Calculated properties

A15 V₃Si (Pm3̄n, no. 223) (under biaxial strain of +0.5% in the (001) plane) was studied in DFT (PBEsol) (remark: doubtful: the average over energy may be far from the value at the Fermi level itself, and can even change the other way), where its density of states N(E) averaged over approximately E_F ± 0.2 eV equals 1.481 states/eV per atom. Mo₂CoS₄ (C2/m, no. 12) was studied in WC, where its density of states N(E) averaged over approximately E_F ± 0.2 eV equals 0.489 states/eV per atom. A two-dimensional crystal of GaTe was studied in DFT (PBEsol), where its EA equals 3.8 eV. Within DFT (PBE), GeSi₅C₆ (P3m1, no. 156) (-3% axial strain in the [112̄0] direction) is found to have a theoretical E_g^dir of 3.087 eV. 4H-Ge (P63/mmc) (+1% biaxial strain in the (0001) plane) was studied in DFT (LDA), where its energy relative to the unstrained structure equals 2.383 meV per atom and its avg. in-plane stress (+ = tension) equals 1.692 GPa. Within PET-OMat-S+D3(BJ) (machine-learned potential), HfPtSe₄ (P2/m, no. 10) (remark: without LO-TO splitting) is found to have a maximum zone-center phonon frequency (no LO-TO splitting) of 224 cm⁻¹. WRe (Pm3̄m, no. 221) was studied in DFT (PBEsol), where its cell volume per atom equals 15 Å3/atom. Within PET-OMat-S (machine-learned potential), RuCoSi₄ (R3̄m, no. 166) (P = 10 GPa) is found to have a cell volume per atom of 13 Å3/atom. Within DFT (PBE), PtNiGeSi (Pm, no. 6) (-0.75% axial strain in the [010] direction) is found to have a largest Pt–ligand distance in the first coordination shell of 3.110 Å and an average transverse strain of 0.324 %. LaYBr₃Cl₃ (P6̄, no. 174) was studied in HSE06@PBE, where its theoretical E_g^dir equals 5.680 eV. Cu4In3AlO8 (P2/m) (at 4 GPa) was studied in DFT (PBEsol) (remark: doubtful), where its hole effective mass (harmonic mean over directions) equals 1.493 mₑ. CdZnTe2 (P3m1) was studied in DFT (PBEsol), where its cell volume per atom equals 31 Å3/atom. ordered AlP₀.₅As₀.₅ (Cm, no. 8) (+0.5% axial strain in the [100] direction) was studied in GFN1-xTB (tight binding), where its cell volume per atom equals 22 Å3/atom. ordered Ba₀.₈Sr₀.₂ZrO₃ (Cmmm, no. 65) ((001) in-plane biaxial strain of +2.25%, no out-of-plane cell relaxation) was studied in DFT (PBE), where its average electron effective mass equals 0.54 mₑ. Within DFT (PBEsol), Sc4GaN5 (C2/m) is found to have a heat of formation of -1.7 eV/atom. alpha-PbO2-type TiO₂ was studied in DFT (PBE), where its largest Ti–ligand distance in the first coordination shell equals 2.125 Å.